ilmenite MgSnO3: calculated and measured properties

### Lattice constant a
| source | value | notes |
|---|---|---|
| experiment | 5.234 Å | rhombohedral |
| DFT (PBE) | 5.329 Å | calculated |
| DFT-LDA | 5.234 Å | calculated |
| DFT (PBEsol) | 5.279 Å | calculated |
| DFT (r2SCAN) | 5.266 Å | calculated |
| hybrid DFT (HSE06) | 5.256 Å | calculated |

### Lattice constant c
| source | value | notes |
|---|---|---|
| experiment | 14.09 Å | ilmenite, X-ray diffraction |
| DFT (PBEsol) | 14.1 Å | calculated |
| DFT (r2SCAN) | 14.09 Å | calculated |
| hybrid DFT (HSE06) | 14.1 Å | calculated |
| DFT (PBE) | 14.28 Å | calculated |
| DFT-LDA | 13.94 Å | calculated |